## trigonal Ag7Pd2 (P-31m), (0001) slab, 13.9 Å thick
DFT-r2SCAN results
remark: doubtful
DOS within ~0.2 eV of E_F: 0.257 states/eV per atom

## SrNi2Sb2 (P4/nmm), (100) surface, 8.9 Å film
DFT-HSE06 results
DOS within ~0.2 eV of E_F: 0.371 states/eV per atom

## tetragonal Ga4Ir5Ru (P4/mmm)
vdW-DF-cx results
DOS within ~0.2 eV of E_F: 0.505 states/eV per atom

## InSnBi (I4mm)
DFT-r2SCAN results
DOS within ~0.2 eV of E_F: 0.511 states/eV per atom
mean Fermi velocity ⟨v_F⟩: 10.64 10⁵ m/s